First-principles data

Q: What does r2SCAN+rVV10 give for the reaction aniline → NHPh* + H* (by N-H scission) on amorphous Al2O3 slab terminated by 7.2 F per nm² (1.11 nm² cell) (remark: not checked against measurements; one patch of a glass that a learned potential made; the slab has a lower form)?
A: The reaction energy (from the separated reactants to the adsorbed products) is -0.40 eV.

Q: What does rev-vdW-DF2//r2SCAN+rVV10 give for the etch step (*Si)SiH3 + *Si-H → *Si-*Si + SiH4(g), where the two that stay were already bonded before the step (SiH4 leaving, with a neighbour's H; once the site has reacted with 2 H2) on Si(100)(2×1)-H, one H atop each dimer atom (1.18 nm² cell) (remark: r2SCAN+rVV10 missed its lab check on desorption; a better way to the gas may need less)?
A: The desorption energy of the gaseous product is 0.06 eV.

Task: estimate the DFT-HSE06 result for a Si dangling bond (backed by three O) with added H near the interface of SiO2 on Si(001) (model 4) (3.8 Å into the amorphous SiO2 from interface 1) (remark: one site in one model; a lower structure may be missing; this method missed its lab check).
Answer: binding energy (positive if bound) relative to a free H atom (charge 0 before and after) 4.27 eV, binding energy (positive if bound) relative to a free H atom (Fermi level at the VBM of Si) 3.01 eV, binding energy (positive if bound) relative to a free H atom (Fermi level at mid-gap of Si) 3.57 eV and binding energy (positive if bound) relative to a free H atom (Fermi level at the CBM of Si) 4.13 eV

Task: estimate the r2SCAN ΔSCF on r2SCAN+rVV10 geometries result for a surface O atom (bonded to 3 Mo, and to Hf of the adsorbate; 0.2 Å above the adsorbate-free surface's top heavy atom; one of 2 alike) beside intact adsorbed HfCp(NMe2)3 on Mo(110) with one threefold-site O atom per two top-layer Mo atoms (2×1 periodicity) (coverage 0.89 per nm²) (remark: its lab check passed, but had no case like this; at best metastable, as a reacted form is lower).
Answer: core-level O 1s binding energy (from the Fermi level, calibrated to one measured line) 530.41 eV

Task: estimate the HSE06 on r2SCAN geometries result for a Ga atom (bonded to 4 O; 2.80 Å from the defect) at interstitial H (charge +1; as a hydroxyl; nearest metals In at 2.6 Å, In at 2.6 Å, In at 2.7 Å, Ga at 2.8 Å and Ga at 2.8 Å) in InGaZnO4 in a low-density amorphous state at 5.53 g/cm³ (remark: such values missed their lab check; a learned potential made the glass; includes a lasting rearrangement of the glass).
Answer: quadrupole coupling C_Q of ⁷¹Ga -15.5 MHz

Task: estimate the transition-state theory on optB88-vdW//r2SCAN+rVV10 result for the reaction O-H* + TiCl4 → O-TiCl3* + HCl at a full inhibitor layer of butanethiol (bound by BuSH + OH* → C4H9S* + H2O; 2.7 per nm²) on amorphous TiO2 surface with an OH density of 4.1 nm⁻² (1.46 nm² cell, gas at 10 Pa) (remark: not checked against measurements; an unconfirmed saddle; one patch of a glass that a learned potential made; the separated products may be too high; with estimated vibrations).
Answer: log10 of the net rate per site in s⁻¹, ignoring competing reactions (150 °C) 3.2, log10 of the net rate per site in s⁻¹, ignoring competing reactions (250 °C) 4.2 and log10 of the net rate per site in s⁻¹, ignoring competing reactions (350 °C) 4.2

Q: What does PBE0-D3(BJ)//ωB97X-D3(BJ) give for the gas-phase ion-pair formation e⁻ + AcOMe → OAc⁻ + CH3⁺ + e⁻ (parent molecule: methyl acetate) (remark: not checked against measurements)?
A: The thermochemical threshold energy at 0 K is 10.51 eV.

Task: estimate the ωB97M-V//r2SCAN+rVV10 result for the reaction SiH2* → Si* + H2(g) (elimination from an adsorbed fragment; the group's H leaves with one of its own H atoms) bridging neighbouring atoms of two dimers in one row (Ge and Ge) on otherwise H-covered Si(001)-2×1, with its top layer of Ge (2.36 nm² cell) (remark: not checked against measurements).
Answer: reaction energy (to the separated products) 1.40 eV, reaction energy (to the adsorbed products, before desorption) 1.37 eV and desorption energy of the gaseous product 0.03 eV

Task: estimate the RPBE on r2SCAN+rVV10 geometries result for one Cu atom on free-standing graphene with a six-atom hole (one ring) whose 6 rim atoms each carry one F (remark: the same calculation in r2SCAN+rVV10 missed its lab check; a lower state that displaces an atom of the sheet isn't counted).
Answer: binding energy (at its deepest site, against the free atom, positive if bound) -0.08 eV and energy relative to an adatom on the pristine sheet (at its deepest site) -0.03 eV

Task: estimate the HSE06 on r2SCAN+rVV10 geometries result for wurtzite ZnO with Mg on 33.3% of the cation sites ((0001) film at -2% biaxial strain, one quasi-random Zn32Mg16O48 cell, uniform polarization reversal through the layered hexagonal structure) (remark: not checked against measurements).
Answer: switching barrier 347.7 meV per formula unit

Q: What does harmonic transition-state theory on rev-vdW-DF2 give for dissociation of adsorbed CH into C and H adatoms on the Si-terminated NbSi2(10-12) surface (remark: this method missed its lab check on barriers)?
A: The log10 of the forward rate constant in s⁻¹ (200 °C) is -1.7, the log10 of the forward rate constant in s⁻¹ (300 °C) is 0.9, the log10 of the forward rate constant in s⁻¹ (400 °C) is 2.7 and the log10 of the backward rate constant in s⁻¹ (300 °C, per site at unit coverages) is 5.0.

Q: What does transition-state theory on optB88-vdW//r2SCAN+rVV10 give for (cyclopentadienyl)tris(dimethylamido)hafnium adsorbed on a full inhibitor layer of hexanethiol (bound by HexSH → C6H13S* + ½ H2; 6.1 per nm²), less one molecule per cell, on bare Cu(111) (1.48 nm² cell) (remark: not checked against measurements; with estimated vibrations)?
A: The log10 of the rate constant of molecular desorption in s⁻¹ (150 °C) is 10.5 and the log10 of the rate constant of molecular desorption in s⁻¹ (250 °C) is 12.2.